atomic H adsorbed on Ru/Si-terminated CsCl-type RuSi(110) precovered with 5.1 I per nm² (0.97 nm² surface supercell) was studied in rev-vdW-DF2 (remark: the layer rearranges into a higher form than its reference, and a lower one may exist), where its shortest adsorbate-to-substrate H–Ru bond distance equals 1.63 angstrom.